GGA-PBEsol gives a neutral vacancy on the titanium sublattice in Ti4TaGe3 [No. 140] (32-atom supercell, referenced to the pure elements) a formation energy of 2.71 eV. GGA-PBEsol predicts that a neutral vacancy on the indium sublattice (6-fold site) in Pd2CuIn4 [No. 166] (cell size N_atoms = 28) has a near-Fermi-level density of states (DOS, window half-width ≈ 0.4 eV) of 0.452 states/eV per atom. r²SCAN gives Pb substituting for Ge in D019 Fe3Ge [P63/mmc] (16.7% Pb) a near-Fermi-level density of states (DOS, window half-width ≈ 0.4 eV) of 0.576 states/eV per atom, a spin polarisation near the Fermi level of -31.33 %, a cell spin magnetic moment of 46.65 μB and a maximum spin magnetic moment on a single atom of 2.690 μB. r²SCAN predicts that a neutral vacancy on the indium sublattice (site 2 of 2) in MnIn2HfO6 [No. 146] (cell size N_atoms = 40) has a mean outward relaxation of the nearest neighbours around the defect of 0.202 Å and a maximum host-atom displacement of 0.337 Å. HSE gives Zr2Pd3NiAl2 [No. 156] (remark: doubtful: it includes the strain energy of another functional's geometry) an enthalpy of formation of -0.89 eV atom⁻¹. r2SCAN+SOC predicts that a bismuth-on-silicon substitution (next to 3 Co, 5 Hf and 1 Si) in Hf2CoSi2 [No. 12] (substitution level 1/12) has a near-Fermi-level density of states (DOS, window half-width ≈ 0.4 eV) of 0.544 states/eV per atom. AM05 gives the (110) surface of Cs2AgFeCl6 double perovskite (film thickness 7.1 Å) (remark: not the ground state) a maximum spin magnetic moment on a single atom of 3.855 μB. BEEF-vdW gives ZrNb3N4 [No. 187] a near-Fermi-level density of states (DOS, window half-width ≈ 0.4 eV) of 0.272 states/eV per atom. mBEEF gives LiSr4Ta2NbO12 [No. 139] an electron effective mass m* of 0.94 m_e. HSE predicts that a platinum-on-palladium substitution in PdCo3SiGe3 [No. 8] (substitution level 1/4) has a near-Fermi-level density of states (DOS, window half-width ≈ 0.4 eV) of 0.282 states/eV per atom. r2SCAN+D3(BJ)-ATM gives an iridium-on-vanadium substitution in scheelite-type LuVO4 [No. 88] (substitution level 1/4) a cell spin magnetic moment of 2 μB and a maximum spin magnetic moment on a single atom of 0.881 μB. HISS predicts that a neutral vacancy on the tantalum sublattice (site 2 of 3) in Ta3NbC [No. 2] (cell size N_atoms = 30) has a near-Fermi-level density of states (DOS, window half-width ≈ 0.4 eV) of 0.551 states/eV per atom. GGA-PBEsol gives the (100) surface of MoFeRhNi [No. 119] (film thickness 5.5 Å) a surface energy γ of 3.02 J m⁻². HISS predicts that the (10-10) surface of PdSn [No. 194] (film thickness 7.1 Å) has an E_vac − EF of 4.39 eV. rVV10 predicts that a nanosheet of Y2OBr2 [No. 12] (layer count 2) has a near-Fermi-level density of states (DOS, window half-width ≈ 0.2 eV) of 0.607 states/eV per atom. r²SCAN gives ordered Hf0.25Zr1.75N [No. 156] a density ρ of 7.411 g/cm^3, a mean NN distance of 2.265 Å, a unit-cell edge length a of 6.563 Å, a length of lattice vector c of 5.245 Å, a mean Hf–neighbor distance (3 nearest neighbors) of 2.232 Å and a mean Zr–neighbor distance (3 nearest neighbors) of 2.284 Å. DFT-LDA predicts that VCo2Ga3 [No. 123] has a near-Fermi-level density of states (DOS, window half-width ≈ 0.2 eV) of 0.636 states/eV per atom. HISS predicts that a tungsten-on-titanium substitution in L12 TiAl3 [No. 221] (6.25% W-doped) has a near-Fermi-level density of states (DOS, window half-width ≈ 0.4 eV) of 0.414 states/eV per atom. r²SCAN gives the (010) surface of ScAg2Zn [Cmcm] (10.2 Å film) a surface energy γ of 1.07 J m⁻². GGA-PBEsol gives a hafnium-on-gadolinium substitution in M-type GdTaO4 (substitution level 1/4) a unit-cell edge length a of 6.889 Å, a lattice constant b of 10.86 Å, a length of lattice vector c of 5.044 Å, an average nearest-neighbor distance at the 8-coordinate dopant site of 2.226 Å and a volume change per atom of -3.327 %. HSE12 gives a neutral Ga vacancy in Mn6FeGaN2 [Fm-3m] (40-atom cell) a cell spin magnetic moment of 102.6 μB and a maximum spin magnetic moment on a single atom of 3.620 μB. r²SCAN predicts that the (100) surface of MoP2 [No. 36] (film thickness 4.7 Å) has a near-Fermi-level density of states (DOS, window half-width ≈ 0.2 eV) of 0.590 states/eV per atom. HSE gives Y3GaSe4S2 [No. 1] a mean Se NN distance of 2.495 Å. HSE gives ordered Cd0.375Hg0.625Te [No. 8] a calculated largest gap near EF of 0.412 eV and a calculated energy gap between occupied and unoccupied states of 0.412 eV.